Simulation summary

crystal & symmetry & case & method & remark & result \\
\hline
non-crystalline In–Ga–Zn oxide with [In]:[Ga]:[Zn] = 1:1:4 & - & O atom (bonded to 1 In and 3 Zn; 3.31 Å from the defect) at an O vacancy (charge +2; the missing O was bonded to 1 In and 3 Zn; nearest metals Zn at 1.8 Å, Zn at 2.0 Å, Zn at 2.2 Å, In at 2.4 Å and Ga at 3.5 Å) & LAK on r2SCAN geometries & such values missed their lab check; a learned potential made the glass; the sign means little, as η is near 1 & oxygen-17 quadrupolar coupling C_Q -1.88 MHz \\
elementary step Co(CO)$_4$* → Co(CO)$_3$* + CO* over the Si termination of CoSi$_2$(111) in the presence of preadsorbed cobalt (5.4 atoms/nm²) & - & 1.12 nm² surface supercell & rev-vdW-DF2 & this method missed its lab check on clean surfaces' barriers; an adsorbed state may be short-lived; it may split as it lands; the program warned about an electronic state; no saddle, as the path falls straight to the products & E$_{max}$(proposed path) − E(adsorbed reactant) 0.00 eV \\
the second intermediate in the aqueous cleavage of the Si-O bond of Si(OH)3-OB(OH)2 (a cluster model of borosilicate glass) by HF2⁻ with NH4⁺ & - & 3 further explicit waters, etchant at 1 mol/L, its parts already together, associative path; at this point: adduct & ωB97M-V/SMD//B3LYP-D4 & - & Wiberg bond order between the central Si and the leaving O 0.32; partial charge on the central Si from IAO population analysis 1.94 e; partial charge on the leaving oxygen from intrinsic atomic orbital analysis -0.73 e; bond order (Wiberg) of the new Si–F linkage 0.54 \\
ZrO$_2$ in the tetragonal P42/nmc phase with 6.25% strontium and 12.5% niobium substitution on the cation sublattice & - & zero stress, one Zr$_{26}$Nb$_4$Sr$_2$O$_{64}$ special quasirandom structure (SQS) & PBEsol & the same calculation in r2SCAN+rVV10 missed its lab check; the tetragonal cell is distorted, and is tetragonal only on average; linear only in small fields & mean static dielectric constant at fixed strain 36.2; lowest principal static dielectric constant at constant strain 20.9; intermediate principal low-frequency dielectric constant at constant strain, ionic plus electronic 40.6; largest principal static ε$_r$ at constant strain 47.1 \\
orthorhombic rhodium silicide & Pnma & niobium at an interstitial site & optB86b-vdW on r2SCAN geometries & not checked against measurements; it pushes an atom of Rh off its site & solution energy of Nb relative to bulk Nb 3.52 eV \\
elementary step SiH$_4$* → SiH$_3$* + H* on the Si termination of tetragonal MoSi$_2$(112) at 8.1 nm⁻² Cl precoverage & - & 1.24 nm² surface supercell & harmonic transition-state theory on optB88-vdW//rev-vdW-DF2 & the same calculation in rev-vdW-DF2 missed its lab check on clean surfaces' barriers; the layer has a lower arrangement that the search missed; the surface itself rearranges; the layer rearranges into a higher form than its reference, and a lower one may exist; may include a further rebuilding of the surface; a lower path, on which other bonds change too, may exist & log10(reaction probability per collision from the gas) at 300 °C, site blocking by the layer ignored -13.0 \\
additional C atom in a-Ti$_{35}$Si$_{22}$N$_{43}$ & - & in one cell, at the most stable site, with nearby atoms Si 1.88, Ti 2.04, Ti 2.05, Ti 2.22, Ti 2.22 Å away & r2SCAN & a most stable site has a host atom moved to another place, and a lower one may have been missed; a learned potential made the glass & vibrational frequency ν$_{min}$ of C (lowest of 3 modes, fixed host) 327 1/cm; middle of the three C normal-mode frequencies in a rigid host 528 1/cm; vibration frequency of the stiffest of the three carbon modes in a static host 712 1/cm \\
wurtzite CdSe (P63mc) with an I-for-Se substitution level of 2.78%, 4.9×10²⁰ per cm³ & - & non-SOC calculation, ordered array of charge-neutral dopants, undoped r2SCAN+rVV10 cell parameters & r2SCAN & not checked against measurements & free electrons per dopant 1 \\
SiH$_3$Cl* → SiH$_3$* + Cl* step on Co/Si-terminated CoSi(100) carrying 2.6 preadsorbed acetylacetonate (acac) ligands per nm² & - & 1.56 nm² cell, acac: acetylacetonate & harmonic transition-state theory on RPBE//rev-vdW-DF2 & the barrier may be too high, as the path starts above the reactants' lowest state; the reactant is unbound in this method, so this means little & log10(k$_f$/s⁻¹) at 200 °C 2.1; log10(k$_f$/s⁻¹) at 300 °C 3.9; log10(k$_f$/s⁻¹) at 400 °C 5.2 \\
TiSi grown by thermal ALD on Si-terminated TiSi(210) (indexed with b < c < a) from Ti(N(CH$_3$)$_2$)4 and SiH$_2$Cl$_2$ in sequence & - & doses: 10 Pa for 2 s then 100 Pa for 10 s, with 5 s purges & a mean-field microkinetic model on optB88-vdW//rev-vdW-DF2 (worse than guessing on published processes) & this model missed its lab check; growth from the precursor alone may be false; the model has no sink for the precursor's carbon, so any that stays limits growth; some by-products' volatility is assumed; saturation is unsure, as dense layers rebuild the surface; no growth of TiSi, with solid C favoured; that may be false, as this functional puts deposition too far uphill & net Si deposition per ALD cycle at 100 °C 0.00 atoms/nm²; net Ti deposition per ALD cycle at 100 °C 0.00 atoms/nm² \\
adsorbed CO on Rh(111) with preadsorbed O at 11.9 atoms/nm² & - & 1.01 nm² surface supercell & optB88-vdW//rev-vdW-DF2 & the same calculation in rev-vdW-DF2 missed its lab check on clean surfaces & adsorption energy (negative values indicate binding) -1.46 eV; ΔΔE_ads vs. clean surface (positive = weaker binding) 0.54 eV \\
monoclinic hafnium oxide & - & defect pair of an oxygen-site vacancy and tungsten substituting for hafnium, charge -1, spin 3/2, on the O site with 3 Hf at a mean 2.08 Å, about C1 symmetry, nucleus: O with 1 W at 2.13 Å and 3 Hf at 2.13 to 2.21 Å, 2.13 Å from the atom with the most spin & HSE06 & - & isotropic ¹⁷O hyperfine constant A$_{iso}$ -2.26 MHz; uniaxial hyperfine constant b of the oxygen-17 nucleus (A∥ = a + 2b) 2.63 MHz; eQV_zz/h at the ¹⁷O nucleus -1.60 MHz; η$_Q$ 0.51; N↑ − N↓ in the atom's Voronoi cell 0.136 electrons; s-projected spin magnetization within the atom's PAW sphere 0.001 electrons \\